Computed values

Calculations on the (110) AlB2P3 surface [Cmc21] (d_slab = 10.3 Å) with PBE yield a mean nearest-neighbor separation of 2.019 Å, a slab thickness between the outermost nuclei of 8.625 Å and a minimum distance between any two atoms of 1.897 Å.

Calculations on Hf4Sn2SiGeO16 [P-4m2] with MACE-MPA-0+D3(BJ) (machine-learned potential) yield a ΔE_f of -2.8 eV/atom.

With revPBE, we obtain for a neutral vacancy on the Sc sublattice (V_{Sc}) (site 1 of 2) in ScInN2 [P-3m1] (36-atom host supercell, chemical potentials taken from the elemental phases) (remark: doubtful: it includes the strain energy of another functional's geometry) a formation enthalpy of 8.9 eV.

With rVV10, we obtain for neutral antisite Te on the Mo sublattice (Te_{Mo}) (next to 5 Se and 1 Te) in WMoTeSe3 [Cm] (24-atom host supercell, chemical potentials taken from the elemental phases) a formation enthalpy of 4.7 eV.

Calculations on the (110) surface of AlSb [F-43m] (4.4 Å film) with optB86b-vdW yield a calculated VBM–CBM gap of 1.4 eV. In experiments on bulk AlSb (F-43m), the band gap is 1.58 eV (indirect).

With revPBE, we obtain for the (010) GaAl2Bi3 surface [Imm2] (d_slab = 20.2 Å) an ionization potential of 3.9 eV.

With HSE06@PBE, we obtain for the (001) surface of HfSe2 [P21/c] (9.9 Å film) a calculated VBM–CBM gap of 1.8 eV. When HfSe2 (P-3m1) is measured, the band gap is 1.13 eV (n-type).

Calculations on Li4AgCl5 [I4/mmm] with PET-MAD-S 1.6 (machine-learned potential) yield a Voigt–Reuss–Hill shear modulus of 17.08 GPa, an aggregate Young's modulus Y (VRH) of 44.48 GPa, a C11 of 63.12 GPa, a C12 of 27.23 GPa, a C13 of 25.00 GPa and a C33 of 57.08 GPa.